Formula & Symmetry & Case & Theory & Remark & Result \\
\hline
amorphous In-Ga-Zn-O (In:Ga:Zn = 2:1:2) & - & O atom (bonded to 3 In and 1 Zn; 3.95 Å from the defect) at interstitial H (charge -1; as a hydroxyl; nearest metals Zn at 2.3 Å, In at 2.5 Å, Zn at 2.5 Å, In at 2.6 Å and Ga at 2.7 Å) & HSE06 on r2SCAN geometries & such values missed their lab check; a learned potential made the glass; it may ionize in a larger cell; metals trap two of the electrons, and in HSE06 such forms are almost never as stable as charge +1; includes a lasting rearrangement of the glass & ¹⁷O quadrupole coupling C_Q (eQV_zz/h) -1.91 MHz \\
Si(111) with one Cl on each top Si atom & - & etch step (*Si)2SiCl2 + F2(g) → (*Si)SiCl2F + *SiF (F2 breaking the Si-Si back bond; once the site has reacted with 1 Cl2), surface area of 1.15 nm² per cell & r2SCAN+rVV10 & this method missed its lab check on barriers; a lower path may exist; a structure isn't fully relaxed; an adsorbed atom starts beneath the surface; includes the strain of a crowded layer & energy barrier from the adsorbed state 0.48 eV; transition-state energy vs. reactants at infinite separation 0.36 eV; overall barrier height, max(E$_{j}$ − E$_{i}$) for state j after state i 0.48 eV \\
subsurface interstitial F under the Si-terminated tetragonal WSi2(112) surface & - & 1.2 F atoms/nm², most stable site 2.15 to 4.3 Å deep & r2SCAN+rVV10 on rescaled rev-vdW-DF2 geometries & the same calculation in rev-vdW-DF2 missed its lab check on pure metals; metastable, as a structure with a displaced host atom lies lower & ΔE$_{abs}$ = E(host + F) + ½ E(H$_{2}$, gas) − E(host) − E(HF, gas) 4.67 eV; energy with respect to surface-adsorbed F 6.68 eV \\
amorphous In-Ga oxide (In:Ga = 1:2) & - & O atom (bonded to 2 In and 1 Ga; to 1 In and 2 Ga without the defect; 2.31 Å from the defect) at interstitial H (charge -1; as a hydroxyl; nearest metals Ga at 2.5 Å, In at 2.6 Å, Ga at 2.6 Å, In at 2.8 Å and Ga at 2.9 Å) & HSE06 on r2SCAN geometries & such values missed their lab check; a learned potential made the glass; metals trap two of the electrons, and in HSE06 such forms are almost never as stable as charge +1; includes a lasting rearrangement of the glass & ¹⁷O quadrupole coupling C_Q (eQV_zz/h) 6.80 MHz \\
CCHC(C)CHCCHC* → CCHC(C)CHC* + CHC* on Ru(10-11) & - & - & harmonic transition-state theory on optB88-vdW//rev-vdW-DF2 & the same calculation in rev-vdW-DF2 missed its lab check on barriers & log10 of the rate constant of the forward reaction in s⁻¹ at 200 °C 3.3; log10 of the rate constant of the forward reaction in s⁻¹ at 300 °C 5.1; log10 of the rate constant of the forward reaction in s⁻¹ at 400 °C 6.4; lg(k$_{rev}$/s⁻¹) at 300 °C, site-normalised, unit coverages 3.3 \\
amorphous ternary oxide containing indium and zinc in a mole ratio of 1 to 1 & - & O atom (bonded to 3 In and 1 Zn; 3.36 Å from the defect) at an O vacancy holding one H (charge +1; as H on metal; the missing O was bonded to 4 In; nearest metals In at 2.1 Å, In at 2.2 Å, In at 2.2 Å, In at 2.4 Å and Zn at 3.5 Å) & HSE06 on r2SCAN geometries & such values missed their lab check; a learned potential made the glass & ¹⁷O quadrupole coupling C_Q (eQV_zz/h) -4.08 MHz \\
GaP & F-43m, No. 216 & substitutional Si solute on the Ga site at a coherent (111) twin boundary, rotation twin, charge state +1, relative to the same bulk site on the lower-energy side of the polar boundary & r2SCAN (VASP) & not checked against measurements; uncertain by about 0.005 eV from the potential step across the fault & segregation energy E$_{seg}$ (negative if favourable) in locally hexagonal stacking, 1.2 Å from the fault centre on the anion-face side 0.014 eV; segregation energy in a cubic-stacked layer 2.0 Å from the fault centre towards the cation face -0.013 eV; segregation energy E$_{seg}$ (negative if favorable) in locally cubic stacking, 4.3 Å from the fault center on the anion-face side 0.001 eV; segregation energy in a cubic-stacked layer 5.1 Å from the fault centre towards the cation face 0.001 eV; segregation energy E$_{seg}$ (negative if favorable) in locally cubic stacking, 7.5 Å from the fault center on the anion-face side 0.001 eV \\
F solutes at the symmetric Σ11 (113)[1-10] tilt boundary in fcc Ir & - & dopant on Ir site, 2.72 dopant atoms/nm² & PBEsol + SOC + Landauer transport & the same calculation in r2SCAN missed its lab check on pure metals' clean boundaries; may not be converged & change in specific resistance relative to the clean grain boundary 0.172 fΩ m²; area-normalized resistance 0.504 fΩ m²; average reflection probability R 49.4 %; Landauer conductance divided by cross-sectional area 0.9798 ×10¹⁵ S/m² \\
Zn interstitial in hydrogenated amorphous silicon nitride (a-SiN:H, 20 at.% H) & - & charge +1, Fermi level at the gap centre, ⟨lowest-energy site⟩ averaged over the simulation cells & r2SCAN & not checked against measurements; the glass is a bond-switching model; the guest binds to a flaw of the glass in some cells & E$_{sol}$ (ref. bulk Zn) 2.08 eV; formation energy with μ_Zn set to the energy of an isolated Zn atom 0.60 eV \\
H-covered Si(001)-2×1 & - & reaction Si2H6(g) + H* → SiH3* + SiH4(g) (exchange with a surface group; the molecule's Si atom gives one of its own H atoms to the leaving group, and takes the surface's) at a surface Ge atom next to Si, A = 2.36 nm² per surface cell & HSE06-D3(BJ)//r2SCAN+rVV10 & not checked against measurements; a higher saddle may lie on the way & energy barrier measured from the adsorbed state 1.95 eV; saddle-point energy relative to the separated reactants 1.42 eV; E$_{a}$,rev (from an intermediate) 2.24 eV; ΔE‡_overall, largest rise from any state to a subsequent one, desorption step included 1.95 eV \\
hydroxylated monoclinic HfO2(-111), with 2.3 terminal OH and 2.3 bridging OH per nm², after adsorbing 1.5 HCl per nm² & - & 1.31 nm² cell & r2SCAN+rVV10 & - & surface-modification-induced change in vacuum level relative to the electrostatic potential at the slab center 0.34 eV \\
Hf$_{0.5}$Zr$_{0.5}$O$_{2}$:Gd (Pca2₁, 6.25% cation-site substitution, 1.56% of O sites vacant for charge balance) & - & epitaxially strained to the (111) plane of the polar phase at +2% biaxial strain, in its own lowest-energy orientation, single Hf$_{15}$Zr$_{15}$Gd$_{2}$O$_{63}$ SQS & r2SCAN+rVV10 & - & mean Gd charge state from Bader partitioning, positive for electron loss 2.21 e; mean Hf charge state from Bader partitioning, positive for electron loss 2.73 e; mean Zr charge state from Bader partitioning, positive for electron loss 2.69 e; mean O charge state from Bader partitioning, positive for electron loss -1.36 e \\